PET-MAD-S 1.6 (machine-learned potential) predicts that ScZr₄N₅ (I4/m) has a volume of 12.0 Å³/atom.
GGA-PBEsol predicts that a neutral Mn vacancy (next to 4 Mn and 8 Pd) in Mn3Pd4Zn (I4/mmm) (32-atom cell) has a density of states within about 0.4 eV of the Fermi level of 0.406 states/eV per atom, a spin polarisation near the Fermi level of -0.21 %, a net spin moment of the cell of 4.55 μB and a largest spin moment on one atom of 3.945 μB.
r²SCAN predicts that La₆P₅S (C2/m) has a lattice constant a of 7.396 Å, a lattice constant b of 12.81 Å and a lattice constant c of 7.398 Å.
MS-B86bl predicts that Ag₃Te₂ (P4̄2₁m) has a density of states within about 0.2 eV of the Fermi level of 0.766 states/eV per atom.
HSE06 predicts that the (10-10) surface of Hf2VN3 (P-3m1) (8.1 Å film) (remark: doubtful: it includes the strain energy of another functional's geometry) has a surface energy of 2.37 J/m2.
BEEF-vdW predicts that Ca3Zn9InGa2 (Fmm2) (remark: doubtful: it includes the strain energy of another functional's geometry) has a formation energy of -0.24 eV/atom.
r²SCAN predicts that rock-salt ScS (Fm3̄m) has a density of states within about 0.4 eV of the Fermi level of 0.519 states/eV per atom.
GGA-PBEsol predicts that the (010) surface of KCNS (Pbcm) (16.4 Å film) has a surface energy of 0.18 J/m2.